Calculated properties

[r2SCAN+rVV10//rev-vdW-DF2] cyclo[C(C(C)(CH₃))CHCC(CH₂)CHCH](ads) + O(ads) → cyclo[C(C(C)(CH₃))CCC(CH₂)CHCH](ads) + OH(ads) on Ru(0001) (remark: not checked against measurements): reaction energy (each species adsorbed separately) = 1.14 eV
[optB88-vdW//rev-vdW-DF2] cleavage of fluorine from surface-bound SiF₃, with SiF₂ and F both staying adsorbed, on NbSi₂(101̄2) terminated by silicon (remark: not checked against measurements): reaction energy (each species adsorbed separately) = 0.29 eV
[rev-vdW-DF2//r2SCAN+rVV10] clean TiN(100), reaction RuCp2 → C10H9Ru* + H* (by C-H scission, with the H going to the surface's N; RuCp2 = bis(cyclopentadienyl)ruthenium) at a full inhibitor layer of butanal (bound by butanal → C4H7O* + ½ H2; 5.6 per nm²), less one molecule per cell,, supercell area of 1.78 nm² (remark: not checked against measurements; a spectator ligand has slipped on or left its metal): reaction energy (from the separated reactants to the adsorbed products) = 2.94 eV
[optB88-vdW//rev-vdW-DF2] surface reaction SiHOH_ads → OH_ads + SiH_ads over Mo(321) (remark: not checked against measurements): reaction energy (each species adsorbed separately) = -0.77 eV
[optB88-vdW//rev-vdW-DF2] reaction Hdmap* → dmap* + H* on Ni-terminated δ-Ni2Si(100) (axes b < a < c), Hdmap: 1-dimethylamino-2-propanol, dmap: 1-dimethylamino-2-propoxide (remark: not checked against measurements): reaction energy (each species adsorbed separately) = -0.37 eV
[RPBE//rev-vdW-DF2] surface reaction Si₃H₈(ad) → SiH₃SiH₂(ad) + SiH₃(ad) on Si-terminated TiSi₂(021) (C49 phase, axis order a < c < b) (remark: not checked against measurements; an adsorbate has partly split): reaction energy (each species adsorbed separately) = -1.04 eV
[optB88-vdW//rev-vdW-DF2] surface reaction Rh(CH₂CHCH₂)(CO)₂_ads → Rh(CO)₂_ads + CH₂CHCH₂_ads over Rh(111) (remark: this method puts whole depositions too far uphill): reaction energy (each species adsorbed separately) = -0.08 eV
[r2SCAN+rVV10] amorphous SiO₂ with a methylated surface, used as a model of SiOCH, having 2.8 Si-CH₃ and 1.4 OH per square nanometer, reaction O-H* + SiH3(NiPr2) → O-SiH3* + HNiPr2 (SiH3(NiPr2) = (diisopropylamino)silane), supercell area of 1.45 nm² (remark: not checked against measurements; one patch of a glass that a learned potential made; the slab may have a lower form): reaction energy (from the separated reactants to the adsorbed products) = -1.23 eV, reaction energy (from the separated reactants to the separated products) = -0.83 eV, desorption energy of the gaseous product = 0.40 eV
[rev-vdW-DF2//r2SCAN+rVV10] amorphous Al₂O₃ with 7.2 OH per 100 Å² of surface, reaction Mo(CO)6 → Mo(CO)5* + CO at a full inhibitor layer of iodoethane (bound by EtI + H* → C2H5* + HI; 4.5 per nm²), less one molecule per cell,, supercell area of 1.11 nm² (remark: not checked against measurements; one patch of a glass that a learned potential made; the slab has a lower form): reaction energy (from the separated reactants to the adsorbed products) = 0.69 eV
[optB88-vdW//rev-vdW-DF2] Ti(CH₂)(CH₃)* → Ti(CH₃)* + CH₂* on Al-terminated Al₃Ti(110) (remark: this method puts whole depositions too far uphill): reaction energy (each species adsorbed separately) = 0.52 eV
[optB88-vdW//rev-vdW-DF2] elementary step SiCl₂N(C(CH₃)(NCH(CH₃)₂))(CH(CH₃)₂)* → SiClN(C(CH₃)(NCH(CH₃)₂))(CH(CH₃)₂)* + Cl* over NiSi₂(111) with Si termination (remark: not checked against measurements): reaction energy (each species adsorbed separately) = -0.30 eV
[rev-vdW-DF2 on r2SCAN+rVV10 geometries] Si₄₄O₆₆ model of amorphous SiOₓ with x = 1.5, reaction Si-O + HF → Si-F + H-O of one molecule with one Si-O bond, one typical site, bond length 1.63 Å, attacked Si bound to 3 O and 1 Si, leaving O bound to 2 Si with a bond angle of 146° (remark: the same calculation in r2SCAN+rVV10 missed its lab check on reaction energies; the glass is a bond-switching model): reaction energy (from the free gas and the empty glass, negative if favourable) = 0.22 eV
[rev-vdW-DF2] reaction CH3CHC* → CH2CHC* + H* on Si-terminated ZrSi2(021) (axes c < a < b) (remark: not checked against measurements): reaction energy (each species adsorbed separately) = -0.34 eV
[RPBE//r2SCAN+rVV10] otherwise clean Si(001)-2×1, reaction BH2* → BH* + H* (decomposition of an adsorbed fragment; the group's H moves to a surface Si atom that is three or more bonds from its site, and its B atom bonds to a surface Si atom that is two bonds from its site) at neighbouring atoms of two dimers in one row (Si-BH2 and Si-H), 2.36 nm² cell (remark: not checked against measurements; a state with two lone dangling bonds may have a lower, spin-polarized form; the reference surface isn't in its lowest form; the surface rearranged as it relaxed): reaction energy = -0.62 eV
[RPBE//rev-vdW-DF2] reaction Ti(N(CH3)2)2Cl* + AlH(CH3)2Cl* → Ti(N(CH3)2)2(CH3)Cl* + AlH(CH3)Cl* on Al-terminated γ-TiAl(110) (remark: this method puts whole depositions too far uphill; a bond is so stretched that an adsorbate may be little more than its pieces): reaction energy (each species adsorbed separately) = 0.10 eV
[optB88-vdW//rev-vdW-DF2] conversion of surface-bound cyclo[C(C)CHCHCHCH] to cyclo[C(C)CCHCHCH] by O adatoms, with OH* as co-product, on Ir(111) (remark: not checked against measurements): reaction energy (each species adsorbed separately) = 0.53 eV